- monoclinic C10H10CdCl2N2S2 (C2/c, No. 15): r²SCAN+rVV10 N 2p orbital occupancy per atom 3.6, DOS-weighted average of E − E_VBM over occupied N 2p states -7.14 eV, H 1s orbital occupancy per atom 0.6, DOS-weighted average of E − E_VBM over occupied H 1s states -6.52 eV, Cd 4d orbital occupancy per atom 10, DOS-weighted average of E − E_VBM over occupied Cd 4d states -7.34 eV